Within r2SCAN, Mg2TaSe3 (P-3m1) is found to have a formation energy of -0.9 eV/atom. Within PBEsol+D3, tetragonal K2GeBr6 (#87) (remark: doubtful) is found to have an orientationally averaged effective hole mass (harmonic average) of 1.784 m0. Within PBEsol, SnGe (P63/mmc) (remark: doubtful: it relaxed to a cell whose proportions differ from the given one's by over 8%) is found to have a mean atomic volume of 23 Å^3/atom. YScAu2Si2 (P3m1) (on the lattice of YScAu2Ge2) was studied in r2SCAN, where its average distance from each atom to its closest neighbor equals 2.698 Å and its first-shell ⟨d⟩ at the Si site equals 2.873 Å. Within r2SCAN+D3(BJ)+SOC, monoclinic Zn2Si2P3As (#5) (remark: doubtful) is found to have an electron effective mass of 0.35 m0. Within rVV10, rhombohedral PtSe (#166) is found to have a second-order elastic constant C13 of 41.62 GPa, a second-order elastic constant C33 of 73.67 GPa, a second-order elastic constant C44 of 20.03 GPa and a Poisson's ratio νH in the Hill approximation of 0.329. Within PBE0, CdHg2ZnTe4 (R3m) is found to have a calculated energy gap of 1.3 eV. Within PBEsol, ZrCrPt6 (P4/mmm) is found to have a net magnetization of 0.4 μ_B/atom.